DFT results

* pair of neutral Rb and Au atoms in vacuum, lowest state found, impact parameter b = 0, vs. E$_{cm}$: scalar-relativistic LDA (remark: not checked against measurements) distance of closest approach (at 1 eV) 1.982 Å, distance of closest approach (at 3 eV) 1.884 Å, distance of closest approach (at 10 eV) 1.693 Å, distance of closest approach (at 30 eV) 1.464 Å, distance of closest approach (at 100 eV) 1.194 Å, distance of closest approach (at 300 eV) 0.955 Å
* loss of F⁻ from gaseous MoOFCl⁻ to give MoOCl: ωB97M-V//ωB97X-D3(BJ) (remark: not checked against measurements) dissociation energy at 0 K 4.28 eV
* an O vacancy near the interface of amorphous Al2O3 on amorphous SiO2, 1.7 Å into the amorphous SiO2 from interface 1, at a site bonded to 2 Si: TASK (remark: one site in one model; shallow levels aren't counted) stable charge with the Fermi level at the VBM of amorphous Al2O3 2 e, stable charge with the Fermi level at the CBM of amorphous Al2O3 0.00 e
* clean, 2×1-reconstructed (001) face of silicon, band of the bend of SiH bonded to two Cl and Ge (the lower in wavenumber of 2 such; one mode per cell) at the reacting site after the step SiH2Cl2(g) → SiHCl2* + H* (at the two atoms of one dimer (bare Ge and bare Ge)), cell covering 2.4 square nanometres: DFT (PBEsol) (remark: not checked against measurements; the product may have lower forms; rough, from few k-points) infrared intensity (per cell, summed over both in-plane directions) 130 km/mol
* dissociation of SiHN(C(CH$_{3}$)(NCH$_{3}$))(CH$_{3}$)* into SiN(C(CH$_{3}$)(NCH$_{3}$))(CH$_{3}$)* and H* on Ru(0001): rev-vdW-DF2 (remark: this method missed its lab check) activation barrier from the adsorbed reactant 0.22 eV
* Mn at the Σ5 [001] symmetric tilt grain boundary with (210) boundary plane in fcc Rh, on Rh sites, solute coverage 1.24 atoms/nm²: r2SCAN + Landauer transport (remark: this method missed its lab check on pure metals' clean boundaries; what a magnetic solute adds depends strongly on the functional; may not be converged) specific resistance added to the clean boundary's 0.051 fΩ m², specific resistance 0.360 fΩ m², mean electron reflection probability 45.9 %, Landauer conductance per area 1.275 ×10¹⁵ S/m²
* ordered In$_{0.125}$Al$_{0.875}$N in Cm, ruthenium interstitial, chemically ordered alloy: HSE06 hybrid DFT (remark: a lower state may be missing; this method missed its lab check on levels) zero phonon line (hole capture at charge +1) 3.22 eV, relaxation energy (hole capture at charge +1) 1.16 eV, mean phonon energy (hole capture at charge +1) 60 meV, lower bound on the Huang Rhys factor (hole capture at charge +1) 19.2, classical barrier to nonradiative capture (hole capture at charge +1) 0.91 eV, emission peak if radiative (hole capture at charge +1) 2.05 eV
* amorphous Al$_{2}$O$_{3}$ film surface with an areal OH density of 7.2/nm², Mo(CO)6 adsorbed on a full inhibitor layer of iodoethane (bound by EtI + H* → C2H5* + HI; 4.5 per nm²), less one molecule per cell,, cell footprint 1.11 nm²: optB88-vdW//r2SCAN+rVV10 (remark: not checked against measurements; one patch of a glass that a learned potential made; the slab has a lower form) molecular adsorption energy (negative if bound) -0.75 eV
* 2H-MoS2 in P63/mmc, Pd on Mo's site: HSE06 hybrid DFT (remark: a less sure level; less sure for a partly filled d or f shell; a lower state may be missing) transition level above valence band (0/-1) 0.57 eV, transition level below conduction band (0/-1) 0.88 eV
* cadmium-doped Hf$_{0.5}$Zr$_{0.5}$O$_{2}$, monoclinic P21/c polymorph, 3.12% cation-site substitution, 1.56% of O sites vacant as compensation, no applied stress, one SQS realization with cell contents Zr$_{16}$Hf$_{15}$CdO$_{63}$: r2SCAN meta-GGA (remark: not checked against measurements) calculated band gap (counting any defect levels) 4.07 eV
* pair of neutral Ar and Os atoms in vacuum, lowest state identified, spin-unrestricted SCF: scalar-relativistic LDA (remark: unlike r2SCAN's) net number of unpaired spins (2 Å apart) 2, net number of unpaired spins (2.2 Å apart) 2
* surface step SiF(ads) → F(ads) + Si(ads) on NiSi$_{2}$(111) with Si termination: rev-vdW-DF2 (remark: not checked against measurements) reaction energy (each species adsorbed separately) -0.62 eV
* chd adsorbed on Al-terminated RuAl(100), chd: 1,3-cyclohexadiene: rev-vdW-DF2 (remark: this method missed its lab check on binding energies) harmonic free energy of adsorption at 10 Pa (200 °C) -0.38 eV, harmonic free energy of adsorption at 10 Pa (300 °C) -0.09 eV, harmonic free energy of adsorption at 10 Pa (400 °C) 0.19 eV
* YRhSi in Pnma, r2SCAN structure, axes b < a < c: HSE06 hybrid DFT product ρλ of resistivity and mean free path (constant mean free path, along a) 34.0 ×10⁻¹⁶ Ω m², product ρλ of resistivity and mean free path (constant mean free path, along b) 17.0 ×10⁻¹⁶ Ω m², product ρλ of resistivity and mean free path (constant mean free path, along c) 30.5 ×10⁻¹⁶ Ω m², product ρλ of resistivity and mean free path (constant mean free path, from the conductivity's mean over directions) 24.8 ×10⁻¹⁶ Ω m²
* reaction Al(N(CH3)2)2(CH3)* → Al(N(CH3)2)(CH3)* + N(CH3)2* on Al-terminated Al3Ti(110): RPBE//rev-vdW-DF2 (remark: this method puts whole depositions too far uphill) reaction energy (each species adsorbed separately) -0.17 eV
* freestanding ($\bar{1}$01)-oriented monoclinic ZrO$_{2}$ (P21/c) thin film with a thickness of 8 cation layers, exchange of one O for 2 F on both faces, 3 per face per 35 Å² cell: r2SCAN+rVV10 (remark: not checked against measurements) mean cation Bader charge in cation layer 1 (counted from the surface, mean of both faces) 2.76 e, mean cation Bader charge in cation layer 2 (counted from the surface, mean of both faces) 2.71 e, mean cation Bader charge in cation layer 3 (counted from the surface, mean of both faces) 2.68 e, mean cation Bader charge in cation layer 4 (counted from the surface, mean of both faces) 2.67 e
* gaseous GeH3(NMe2), name: (dimethylamino)germane: ωB97M-V//ωB97X-D3(BJ) change in the cation's energy on relaxing from the neutral's geometry -0.59 eV
* amorphous InGaZnO$_{4}$ quenched at 3 K/ps, O atom (bonded to 1 In, 2 Ga and 1 Zn; 2.93 Å from the defect) at an O vacancy holding one H (charge -1; as H on metal; the missing O was bonded to 3 In; nearest metals In at 1.9 Å, In at 1.9 Å, In at 2.0 Å, Zn at 2.9 Å and Ga at 3.5 Å): r2SCAN meta-GGA (remark: such values missed their lab check; a learned potential made the glass; metals trap two of the electrons, and in HSE06 such forms are almost never as stable as charge +1; includes a lasting rearrangement of the glass) quadrupole coupling C_Q of ¹⁷O 3.39 MHz, field-gradient asymmetry η 0.78
* electron-induced heterolytic dissociation Fe(CO)$_{4}$(PH$_{3}$) → Fe(CO)$_{3}$(PH$_{3}$)⁻ + CO⁺ in the gas phase: PBE0-D3(BJ)//ωB97X-D3(BJ) (remark: not checked against measurements) thermochemical threshold energy at 0 K 13.94 eV
* freestanding (001)-oriented Hf$_{0.5}$Zr$_{0.5}$O$_{2}$ thin film 7 cation layers thick, cut from the ferroelectric orthorhombic Pca2_1 phase, bulk P$_{s}$ along c, interleaved Hf and Zr atomic layers, nothing adsorbed, faces named from the direction of P$_{s}$ as cut: one-shot HSE06 on r2SCAN+rVV10 orbitals and geometries (remark: not checked against measurements) energy of the crystal that it was cut from relative to the bulk monoclinic (P21/c) phase 66.7 meV per cation
* gas-phase electron-impact dissociative ionization e + OCH$_{3}$ → CH$_{3}$⁺ + O + 2e, parent molecule: methoxy radical: B2GP-PLYP-D3(BJ)//ωB97X-D3(BJ) (remark: not checked against measurements) thermochemical threshold energy at 0 K 13.51 eV
* amorphous SiO$_{2}$ film surface with an areal OH density of 4.1/nm², reaction O-H* + Ru(PhEt)(Et-chd) → O-Ru(PhEt)(Et-chd·H)* (Ru(PhEt)(Et-chd) = (1-ethyl-1,4-cyclohexadiene)(ethylbenzene)ruthenium), cell footprint 1.45 nm²: ωB97M-V//r2SCAN+rVV10 (remark: r2SCAN+rVV10 missed its lab check on barriers; a higher saddle may lie on the way; a lower path may exist; an approximate top, which may be no true saddle; one patch of a glass that a learned potential made; the adsorbed and transition states count from slightly different forms of the surface; the slab has a lower form) activation barrier (from the adsorbed state) 0.44 eV
* a parallel bilayer of PtSe2 on ZrS2 in AbC CaB stacking, sites lettered from the bottom, anions in capitals, strained to a common lattice: r2SCAN+rVV10 (remark: not checked against measurements) energy relative to AbC AbC stacking 84.09 meV per unit cell, interlayer spacing between the facing atomic planes 3.673 Å, electrostatic potential step (vacuum above minus below) 126.1 mV
* amorphous hydrogenated silicon-rich nitride (SiN:H) with 13 atomic percent hydrogen (simulation cell Si$_{52}$N$_{56}$H$_{16}$), reaction Si-N + H2 → Si-H + H-N of one molecule with one Si-N bond, for one 1.85 Å Si–N bond chosen for its low-energy transition state, attacked Si coordinated by 4 N, leaving N by 3 Si, Si–N–Si angles 110° and 131° to that bond: transition-state theory on r2SCAN+rVV10 (remark: not checked against measurements; the glass is a bond-switching model; no tunnelling or back reaction) log10 of the prefactor in s⁻¹ (including the zero-point term, 900 °C) 10.4